DFT results

AlN(10$\bar{1}$0) with one OH adsorbed at each top-layer Al site and one H at each top-layer N site, Mo atom (in ClMoO2; bonded to 2 O and Cl, and to 2 O of the surface) of the adsorbed product of the step O-H* + MoO2Cl2 → O-MoO2Cl* + HCl, θ = 1.08 nm⁻²
functional: r2SCAN on r2SCAN+rVV10 geometries
remark: the surface is metastable, as it has a lower form; the product may have lower forms
Bader charge of Mo (ground state): 2.59 e

InGaZnO$_{4}$ [P2/m], N$_{i}$, Ga and Zn ordered in rows, charge 0, C1 but nearly Cs symmetry, local vibrational mode: the highest of 2, mainly a stretch of O-N
functional: r²SCAN
remark: its lab check passed, but had no case like this
isotope shift of the harmonic wavenumber (¹⁵N in place of ¹⁴N at the defect's N): -20.1 cm-1
isotope shift of the harmonic wavenumber (¹⁸O in place of ¹⁶O at an O 1.35 Å from the defect's N): -31.2 cm-1

aqueous conversion of [VO(H2O2)(O2)(H2O)3]⁺ (distorted pentagonal bipyramidal, singlet, ligand bound by 2 O and 1 OH, protonated at O and coordinated O) to [V(O2)2(H2O)3]⁺ (pentagonal bipyramidal, singlet, ligand bound by 4 O), balanced by liquid water; ligand, in any protonation state: peroxide
functional: LC-ωPBE-D3(BJ)/SMD//B3LYP-D4 with no outer waters
remark: not checked against measurements
standard Gibbs energy change at 25 °C: 15.6 kJ/mol

InAl7N8 [Cm], Co on Al's site, an ordered alloy, on the 4b site with 4 N neighbours at a mean 1.89 Å, with the pure elements as reservoirs
functional: r2SCAN with HSE06 band edges
remark: not checked against measurements
formation energy with Fermi level in mid gap: 4.54 eV
most stable charge with Fermi level in mid gap: 0.00 e

decomposition of HCOOH* to HCOO* + H* over Mo(110) in the presence of coadsorbed cyclopentadienyl (Cp) at 2.3 nm⁻², 1.75 nm² surface supercell
functional: rev-vdW-DF2
O-H distance in the transition state (breaking bond): 1.24 Å
magnitude of the transition state's imaginary frequency (rigid slab): 1299 cm-1
net Bader charge on the adsorbate in the transition state: -1.22 e
zero-point correction to the forward barrier: -0.14 eV

gaseous CHF2CHF2, name: 1,1,2,2-tetrafluoroethane
functional: ωB97M-V//ωB97X-D3(BJ)
remark: not checked against measurements; the ion is at best metastable
adiabatic electron affinity (the anion is in loosely held pieces): -0.51 eV
anion vertical detachment energy (the anion is in loosely held pieces): 4.33 eV

ZrO$_{2}$ in the orthorhombic Pbcn structure with 12.5% Sc and 12.5% Nb substitution on the cation sublattice, 0 GPa, Zr$_{24}$Sc$_{4}$Nb$_{4}$O$_{64}$ quasirandom supercell, single configuration
functional: r2SCAN+rVV10
effective coordination number of O: 2.8
mean bond length of O: 2.074 Å

RuOF* → RuF* + O* on Ru(0001)
functional: r2SCAN+rVV10//rev-vdW-DF2
remark: this method puts whole depositions too far uphill
reaction energy (each species adsorbed separately): -0.90 eV

amorphous SiO$_{2}$ with 4.1 OH groups/nm², N atom (in a molecule with no bond to the surface; bonded to 2 C and Si) of intact adsorbed SiH2(NEt2)2, θ = 0.69 nm⁻²
functional: r2SCAN ΔSCF on r2SCAN+rVV10 geometries
remark: not checked against measurements; one small patch, and a learned potential made the glass; the surface is metastable, as it has a lower form
core-level N 1s binding-energy shift (relative to N bonded to 2 C and Si in gaseous SiH2(NEt2)2): -0.02 eV
initial-state part of the N 1s shift (relative to N bonded to 2 C and Si in gaseous SiH2(NEt2)2): 0.70 eV
final-state (screening) part of the N 1s shift (relative to N bonded to 2 C and Si in gaseous SiH2(NEt2)2): -0.72 eV

NH$_{3}$ adsorbate on (2×1)-reconstructed diamond(100) terminated by one H per surface dimer atom, 0.99 intact molecules per nm²
functional: r2SCAN+rVV10
deformation energy of the surface: 0.00 eV
deformation energy of the adsorbate: 0.00 eV
interaction energy of the deformed adsorbate and surface: -0.14 eV
nonlocal dispersion term of the adsorption energy: -0.08 eV
zero-point energy change on adsorption: 0.03 eV
highest harmonic wavenumber of the adsorbate: 3584 cm-1

polar o-HfO$_{2}$ with 6.25% of the cations replaced by Ce, in-plane cell vectors of the polar phase's (111) plane scaled by -2% biaxial strain, own orientation of lowest energy, one special quasi-random Hf$_{30}$Ce$_{2}$O$_{64}$ cell
functional: r2SCAN+rVV10
remark: not checked against measurements
calculated band gap (counting any defect levels): 2.47 eV

CH$_{3}$OH(a) → CH$_{2}$OH(a) + H(a) on the Ir(111) surface with a preadsorbed fluorine density of 3.9 atoms/nm², 1.03 nm² surface supercell
functional: harmonic transition-state theory on r2SCAN+rVV10//rev-vdW-DF2
remark: the same calculation in rev-vdW-DF2 missed its lab check on clean surfaces' barriers; any barrier to entering the layer is left out
log10 of the reaction probability per collision from the gas (300 °C, if the layer doesn't block it): 0.0

bare Cu(111) surface, ordered monolayer of the phosphonic acid C6H2F5O3P (R-PO(OH)2 → RPO3H* + ½ H2, R = pentafluorophenyl), grafting density 3.64 molecules/nm², 2 per simulation cell
functional: rev-vdW-DF2
mean number of bonds to the surface: 2.5 per molecule
mean bond length from the molecule's O to the surface's Cu: 2.14 Å

O$_{2}$ on O-terminated TiN(111), with a full O layer occupying the next N layer's sites, 1.08 intact molecules per nm²
functional: r2SCAN+rVV10
remark: an idealized termination; at best metastable, as a reacted form is lower in r2SCAN+rVV10; a bond of the surface opens
shortest bond from adsorbate O to surface Ti: 1.79 Å
largest change in O-O bond length on adsorption: 0.243 Å

monoclinic Ga$_{2}$O$_{3}$, Ni$_{Ga}$, lowest formation energy configuration for each q
functional: DD-r2SCAN
remark: not checked against measurements
relaxation volume (charge 0): -2.2 Å³

amorphous indium gallium zinc oxide with an atomic ratio of In:Ga:Zn = 2:1:1, In atom (neighbours O at 2.07, 2.08, 2.12 and 2.25 Å; nearest metal Ga at 2.96 Å; 2.14 Å from the defect) with the most spin in its sphere at an O vacancy (charge +1; the missing O was bonded to 2 In and 1 Ga; nearest metals Ga at 1.8 Å, In at 2.1 Å, In at 2.4 Å, In at 2.8 Å and Ga at 3.4 Å)
functional: LAK on r2SCAN geometries
remark: not checked against measurements; a learned potential made the glass; the isotropic part lacks core polarization; this form is never the stable one in HSE06
isotropic ¹¹⁵In hyperfine coupling: 1925 MHz
principal ¹¹⁵In hyperfine value (smallest in size): 1847 MHz
principal ¹¹⁵In hyperfine value (middle in size): 1851 MHz
principal ¹¹⁵In hyperfine value (largest in size): 2076 MHz